Simulation summary

monoclinic HfPt2S2Se4 in #12 by HSE06+D3(BJ) → computed VBM–CBM gap 0.9 eV
rhombohedral BaAs2O4 in #166 by rMGGAC → conduction-band effective mass 1.53 mₑ
orthorhombic TiAuZnAl in #47 by GGA-PBEsol → shear sound speed (polycrystalline) 2.644 km/s, Debye temperature ΘD from the average sound velocity 353.6 K
monoclinic MgPb2SnSe4 in #12, at 3 gigapascals by TASK → computed minimum direct band gap 1.235 eV
monoclinic KRb3Ag2Sb2 in #6 by GGA-PBEsol → formation energy per atom -0.4 eV atom⁻¹
rhombohedral ScInN2 in #160 by r²SCAN → conduction-band effective mass 0.22 mₑ
orthorhombic GaAlPN in #25 by PET-MAD-S 1.6 (machine-learned potential) → V/N 15 Å3/atom
tetragonal SrZnIn2Sn in #107 by r²SCAN → resistivity ρ at 300 K 35 μΩ cm